DFT results

Rb2InBiBr5Cl (space group P1)
functional: DFT (r2SCAN)
calculated band gap: 1.8 eV

Ta5Ru (space group C2/m), +1.5% [010] uniaxial strain
functional: DFT (r2SCAN)
volume: 17 Å³ per atom